Calculated properties

Mo2SSe3 (space group Cm), sheet, 3 layers / r2SCAN+rVV10 / direction-averaged hole mass mh (harmonic mean): 0.906 m_e
Li3GaAlInO6 (space group Cm) / DFT-PBEsol / direction-averaged hole mass mh (harmonic mean): 1.206 m_e / ΔH_mix relative to Li3GaAl2O6 (C2/m) and Li3GaIn2O6 (C2/m): 21.60 meV/atom
rhombohedral BiGeSbTe4 (space group R3m) / r2SCAN+rVV10 (remark: doubtful) / direction-averaged hole mass mh (harmonic mean): 0.475 m_e
monoclinic HgSe2Sn (space group Cm), 2D sheet, 4 monolayers / PBE+D3 / direction-averaged hole mass mh (harmonic mean): 0.707 m_e
YInGa2Al2N6 (space group P1) / rev-vdW-DF2 / direction-averaged hole mass mh (harmonic mean): 1.318 m_e / ΔH_mix relative to YGaAlN3 (P21) and InGaAlN3 (P21): 2.730 meV/atom
1T-tin diselenide (space group P-3m1), 2D sheet, 1-layer / r2SCAN+rVV10 / direction-averaged hole mass mh (harmonic mean): 0.362 m_e
K3Mg2CdF9 (space group P-3m1) / DFT-r2SCAN (remark: doubtful) / direction-averaged hole mass mh (harmonic mean): 2.526 m_e
monoclinic S6SeTeZn8 (space group Cm) / DFT-PBEsol / direction-averaged hole mass mh (harmonic mean): 0.344 m_e
Mo2WSe3Te3 (space group Cm) / PBE+D3(BJ) / direction-averaged hole mass mh (harmonic mean): 1.215 m_e / ΔH_mix relative to MoSeTe (R3m) and WSeTe (R3m): -1.830 meV/atom
monoclinic BaSSe (space group Cc) / PBE+D3(BJ) (remark: doubtful) / direction-averaged hole mass mh (harmonic mean): 1.287 m_e
rhombohedral GaInSSe (space group R3m), 2D sheet, 3 monolayers / PBE+D3(BJ) (remark: doubtful) / direction-averaged hole mass mh (harmonic mean): 2.689 m_e
orthorhombic PbBr2 (lead(II) bromide) (space group Pnma), 2D sheet, 2 monolayers / r2SCAN+rVV10 / direction-averaged hole mass mh (harmonic mean): 1.281 m_e
orthorhombic Cd4Te5Zn (space group Imm2) / DFT-PBE / direction-averaged hole mass mh (harmonic mean): 0.143 m_e / arithmetic mean of the Voigt and Reuss shear moduli: 14.72 GPa / isotropic Young's modulus in the Voigt–Reuss–Hill (VRH) scheme: 38.92 GPa
monoclinic MoS2Se2W (space group Pm), 2D sheet, 2 monolayers / PBE+D3(BJ) / direction-averaged hole mass mh (harmonic mean): 1.177 m_e
monoclinic Al5AsGaSb5 (space group Pm) / mBJ / direction-averaged hole mass mh (harmonic mean): 0.219 m_e
tetragonal BaO6SnSrTi (space group I-4) / PBE+U (remark: doubtful) / direction-averaged hole mass mh (harmonic mean): 1.345 m_e